Computed values

Formula & Space group & System & Functional & Remark & Calculated energy gap [eV] & observed \\
\hline
AgAl3 & C2/m, no. 12 & (100)-oriented surface, slab thickness = 14.3 Å & PBE+D3(BJ) & - & 0.00 & - \\
TaVC2 & P4/mmm, no. 123 & (110)-oriented surface, slab thickness = 10.9 Å & r²SCAN & - & 0.00 & - \\
β-GaSe & P6_3/mmc, no. 194 & - & r2SCAN+D3(BJ) & - & 1.49 & band gap = 2.09 eV (hexagonal) \\
L12 TaCo3 & Pm-3m & (111) surface, 4.1 Å film & MS2 & - & 0.00 & - \\
B4 ZnO & - & - & PW91 & - & 0.76 & band gap = 3.37 eV (wurtzite, bulk) \\
SiTe2 & P-3m1, no. 164 & 2D sheet, thickness of 5 layers & LDA & - & 0.00 & - \\
anatase (TiO2) & - & - & HSE06 & - & 3.62 & band gap = 3.2 eV (anatase, bulk value) \\
MgCd2Pb3O6 & Imm2, no. 44 & - & rVV10 & - & 0.24 & - \\
ZnAl3C3 & R3m & - & r²SCAN & - & 0.00 & - \\
AuPdSn2 & P-3m1, no. 164 & (11-20)-oriented surface, slab thickness = 8.5 Å & GGA-PBEsol & - & 0.00 & - \\
Sn3GeSSe7 & Pm, no. 6 & 2D sheet, 1 monolayer & LDA & - & 0.44 & - \\
t-Te & - & - & HSE06 & - & 0.61 & band gap = 0.34 eV (crystalline Te) \\
ordered Hf0.75Zr0.25S2 & P-3m1, no. 164 & - & WC & - & 0.68 & - \\
InBiPCl & R3m & - & HSE06 & - & 0.00 & - \\
InAlPAs & R3m & (11-20) surface, 6.1 Å film & HSE06@PBE & - & 1.10 & - \\
CsBaI3 & Pnma, no. 62 & - & GGA-PBEsol & - & 3.62 & - \\
LaYGeI2 & R3m, no. 160 & 2D sheet, thickness of 2 layers & revPBE & doubtful: the gap is so narrow that the bands may be crossed or inverted & 0.13 & - \\
ordered K0.5Na0.5 & Pm-3m, no. 221 & - & PW91 & - & 0.00 & - \\
SnCu & - & thin (10-10)-oriented layer, thickness ≈ 7 Å, Bi substituted for the outermost Sn & AM05 & - & 0.00 & - \\
LuGa3O6 & Cm, no. 8 & - & HSE06@PBE & - & 4.02 & - \\
sinoite (Si2N2O) & - & - & HSE06@PBE & - & 6.60 & - \\
BaTe & - & thin (110)-oriented layer, thickness ≈ 10 Å, Sr substituted for the outermost Ba & LDA & - & 1.54 & - \\
ordered W0.5Mo0.5 & Cmmm, no. 65 & (010)-oriented surface, slab thickness = 9.0 Å & PBE+rVV10L & - & 0.00 & - \\
ordered Sn0.5Ge0.5O2 & P-42_1m, no. 113 & (100)-oriented surface, slab thickness = 4.6 Å & GGA-PBEsol & - & 2.49 & - \\